Computed values

Within HSE06, InAlPAs [Pmm2] (on the lattice of InGaPAs) is found to have a computed band gap of 1.82 eV. TaNSe [R-3m] was studied in PBEsol0, where its computed band gap equals 1.28 eV. tetragonal platinum(II) sulfide (ε$_{biax}$ = -2.4% in the (110) plane) was studied in HSE06, where its lattice constant a equals 3.536 Å, its lattice constant c equals 5.913 Å, its density equals 10.22 g/cm³, its mean distance to the nearest neighbour equals 2.305 Å, its shortest distance from Pt to its first shell of neighbours equals 2.305 Å and its longest distance from Pt to its first shell of neighbours equals 2.305 Å. In the lab, unstrained PtS (P42/mmc) shows a density of 10.04 g/cm³ (300 K). In the lab, unstrained PtS (tetragonal, P42/mmc) shows a = 3.48, c = 6.11 Å (X-ray diffraction). SrCa5S2Se4 [C2/m] was studied in PBEsol (remark: doubtful), where its mean electron mass equals 0.39 m_e. Within r2SCAN, Y$_4$CuZn [P4/mmm, #123] (constrained to the Y$_4$AgZn lattice) is found to have a mean distance to the nearest neighbour of 3.057 Å and a mean distance from the Cu site to its 8 nearest neighbours of 3.038 Å. Within r²SCAN+D4, ordered Mg$_{0.5}$Cd$_{0.5}$S [Pc, #7] is found to have a mean electronic relative permittivity of 4.835 and a long-wavelength refractive index (mean over directions) of 2.199. PdSnIn$_2$ [Cmmm, #65] was studied in r²SCAN+SOC, where its volume equals 25.2 Å³/atom. HfTaF6 [Fm-3m] was studied in r2SCAN (remark: doubtful: a missing or small moment may come from starting with too little spin, or none), where its density of states within about 0.2 eV of the Fermi level equals 1.102 states/eV per atom.